Simulation summary

formula & space group & system & theory & remark & surface energy σ [J/m2] & experimental value \\
\hline
SrLaNi8B2 & P6/mmm & (11-20) surface, no spin & PBEsol & - & 1.98 & - \\
CeIrSi3 & I4mm & (110) surface & r²SCAN & - & 1.51 & - \\
ZrCuSi(100) slab & Pnma, no. 62 & - & r²SCAN & - & 2.24 & - \\
La2O & R-3m & (0001) surface & r²SCAN & - & 0.62 & - \\
YP5(110) slab & P21/m, no. 11 & - & r²SCAN & - & 0.78 & - \\
SrAg2GeSe4(123) slab & I-4, no. 82 & - & r²SCAN & perhaps lowered by a distortion & 0.28 & - \\
SrCu2Ga(10-17) slab & R-3m, no. 166 & - & r²SCAN & - & 0.98 & - \\
Ti2Ta3B6(101) slab & Cmmm, no. 65 & - & r²SCAN & - & 3.32 & - \\
RbGe3As3(001) slab & Pnma, no. 62 & - & r2SCAN+rVV10 & - & 0.37 & - \\
Fe2HfAl(311) slab & Fm-3m, no. 225 & - & r²SCAN & - & 2.20 & - \\
Bi4GeSe7(0001) slab & P-3m1, no. 164 & - & r2SCAN+D4 & - & 0.13 & - \\
Ba5Co4MnO14(110) slab & P21, no. 4 & - & r2SCAN+U & - & 0.72 & - \\
CrAsO4 & I41md & (100) surface & r2SCAN+U & - & 0.97 & - \\
Zr4BN3(101) slab & Cmcm, no. 63 & - & r²SCAN & - & 1.75 & - \\
Lu3GeSe2 & Immm & (010) surface & r2SCAN+rVV10 & - & 0.92 & - \\
Sr3NiZn2(010) slab & Pnma, no. 62 & spin-unpolarized & r2SCAN+rVV10 & - & 0.66 & - \\
AgCu2SbTe4(102) slab & I-42m, no. 121 & - & r2SCAN+rVV10 & - & 0.40 & - \\
brookite TiO2(001) slab & Pbca, no. 61 & - & r²SCAN & - & 1.05 & TiO2 (brookite, Pbca): mean surface energy 1 J/m² (calorimetry) \\
ZnC2O4 & P21/c & (010) surface & r²SCAN & - & 0.25 & - \\
CaPtSi(110) slab & P213, no. 198 & - & r²SCAN & - & 1.21 & - \\
ZnIn2SnO6(10-17) slab & R3, no. 146 & - & r2SCAN+rVV10 & - & 1.42 & - \\
Ba2Pd5Sn3(121) slab & Ibam, no. 72 & - & r²SCAN & - & 0.86 & - \\
CuNi7Ta16O48(01-1) slab & P-1, no. 2 & - & r2SCAN+U & - & 1.35 & - \\
Te17Se12(10-1) slab & P1, no. 1 & - & r2SCAN+rVV10 & may be polar & 0.26 & - \\
Ti5N2(100) slab & C2/c, no. 15 & - & PBEsol & - & 2.41 & - \\
YPd2O4(211) slab & I41/a, no. 88 & - & r²SCAN & - & 1.48 & - \\
Nd4C2O & R-3m & (0001) surface & r2SCAN+D4 & - & 0.60 & - \\
BaSr2In6O12(11-21) slab & P-6, no. 174 & - & r²SCAN & - & 1.18 & - \\
full-Heusler Ni2NbSn(221) slab & - & spin-unpolarized & LDA & - & 1.78 & - \\
CaBi2(130) slab & Cmcm, no. 63 & - & r2SCAN+rVV10 & - & 0.57 & - \\
AgGe3Te4(20-1) slab & Pm, no. 6 & - & r²SCAN & - & 0.30 & - \\
DyPdSn(101) slab & Pnma, no. 62 & - & r²SCAN & - & 1.08 & - \\